DFT results

- monoclinic Ga<sub>2</sub>O<sub>3</sub>, F interstitial, q = -1: r²SCAN F–O distance (4th to 5th nearest O atoms) 2.43 Å, k<sub>stretch</sub>(F–O) for the 4th–5th nearest O 4.7 eV/Å², interatomic distance r(F–O) to the 6th closest O atom 2.46 Å, k<sub>stretch</sub>(F–O) for the 6th nearest O 4.6 eV/Å²